According to LAK, Mg$_4$TeSe$_2$S (P$\bar{4}$m2, #115) has a calculated minimum direct gap minus fundamental gap with the LAK functional of 0.19 eV.